[DFT-HSE06] 2H-AlN, Mg–Sc defect pair (MgAl–ScAl), charge 0, spin 1/2, about Cs symmetry, nucleus: Al with 4 N at 1.87 to 1.91 Å, 1.91 Å from the atom with the most spin, mean of 2 alike (remark: the isotropic part lacks core polarization): smallest-magnitude principal value of the ²⁷Al hyperfine tensor = -23.2 MHz, intermediate-magnitude principal value of the ²⁷Al hyperfine tensor = -26.2 MHz, principal ²⁷Al hyperfine coupling of largest magnitude = -27.2 MHz
[DFT-HSE06] theta-Al2O3 (C2/m), vacancy of Al next to interstitial H, charge 0, spin 1, on the Al site with 4 O at a mean 1.77 Å, about C1 symmetry, nucleus: Al with 6 O at 1.81 to 1.97 Å, part of the defect, 3.53 Å from the atom with the most spin (remark: the isotropic part lacks core polarization): smallest-magnitude principal value of the ²⁷Al hyperfine tensor = -11.9 MHz, intermediate-magnitude principal value of the ²⁷Al hyperfine tensor = -12.8 MHz, principal ²⁷Al hyperfine coupling of largest magnitude = -13.3 MHz